Simulation summary

Formula  Symmetry  System  Method  Remark  Result
beta-Si3N4  P63/m  Ge on Si's site next to interstitial H, charge 0, spin 1/2, about Cs symmetry, nucleus: N with 3 Si at 1.75 to 1.77 Å, 2.47 Å from the atom with the most spin  r2SCAN on HSE06 geometries  this charge is never the stable one  quadrupole coupling eQVzz/h of ¹⁴N -1.62 MHz; net spin on the atom (in its Voronoi cell) 0.083 electrons
Al(CH2CHCH2)Cl2* → Al(CH2CHCH2)Cl* + Cl* on Al/Ni-terminated NiAl(110)  -  -  optB88-vdW//rev-vdW-DF2  the same calculation in rev-vdW-DF2 missed its lab check; the top lies below the separated reactants or products  activation barrier from the adsorbed reactant 0.36 eV; energy of the transition state relative to the gas-phase reactant -1.59 eV